First-principles data

Cu [Fm-3m], solute In on the (111) surface, unreconstructed, with the B step (close-packed, with a triangular microfacet), on the vicinal (332) surface with terraces 11.7 Å wide, one In per 7.6 Å of step; PBEsol (remark: not checked against measurements; sensitive to the k-mesh); energetic preference for the best step site over the best terrace site (positive for accumulation at steps) 0.18 eV; shift in step-edge energy per unit length for terrace-to-step transfer of indium -23 meV/Å; log10 of the step-to-terrace site occupancy ratio (most stable site of each, dilute Boltzmann estimate at 25 °C) 3.0; log10 of the step-to-terrace site occupancy ratio (most stable site of each, dilute Boltzmann estimate at 200 °C) 1.9; log10 of the step-to-terrace site occupancy ratio (most stable site of each, dilute Boltzmann estimate at 400 °C) 1.3
Mo [Im-3m, cubic], Mn impurity on the (110) surface, non-reconstructed (5 4 -1) slab, steps ∥ [1-11], 11.5 Å terraces, 8.1 Å of step per Mn atom; r²SCAN+rVV10 on rescaled PBEsol geometries (remark: not checked against measurements; a single point with large forces left, so relaxing it would change the energy; relaxed with another moment than this method's); energetic preference for the best step site over the best terrace site (positive for accumulation at steps) 0.20 eV; shift in step-edge energy per unit length for terrace-to-step transfer of manganese -25 meV/Å; log10 of the step-to-terrace site occupancy ratio (most stable site of each, dilute Boltzmann estimate at 25 °C) 3.4; log10 of the step-to-terrace site occupancy ratio (most stable site of each, dilute Boltzmann estimate at 200 °C) 2.1; log10 of the step-to-terrace site occupancy ratio (most stable site of each, dilute Boltzmann estimate at 400 °C) 1.5
Pd [Fm-3m], solute In on the (111) surface, unreconstructed, with the B step (close-packed, with a triangular microfacet), on the vicinal (332) surface with terraces 12.7 Å wide, one In per 8.2 Å of step; PBEsol (remark: not checked against measurements); energetic preference for the best step site over the best terrace site (positive for accumulation at steps) 0.09 eV; shift in step-edge energy per unit length for terrace-to-step transfer of indium -11 meV/Å; log10 of the step-to-terrace site occupancy ratio (most stable site of each, dilute Boltzmann estimate at 25 °C) 1.6; log10 of the step-to-terrace site occupancy ratio (most stable site of each, dilute Boltzmann estimate at 200 °C) 1.0; log10 of the step-to-terrace site occupancy ratio (most stable site of each, dilute Boltzmann estimate at 400 °C) 0.7
Ru [P63/mmc, hexagonal], atomic H_ads on the (0001) face, unreconstructed, B-type step (close-packed, triangular microfacet) on the vicinal (01-19) surface, mean terrace width 10.5 Å, alternating A and B steps, one H per 8.1 Å of step edge; PBEsol (remark: not checked against measurements; the binding is too near zero to tell its sign); energetic preference for the best step site over the best terrace site (positive for accumulation at steps) 0.03 eV; shift in step-edge energy per unit length for terrace-to-step transfer of hydrogen -4 meV/Å; log10 of the step-to-terrace site occupancy ratio (most stable site of each, dilute Boltzmann estimate at 25 °C) 0.6; log10 of the step-to-terrace site occupancy ratio (most stable site of each, dilute Boltzmann estimate at 200 °C) 0.3; log10 of the step-to-terrace site occupancy ratio (most stable site of each, dilute Boltzmann estimate at 400 °C) 0.2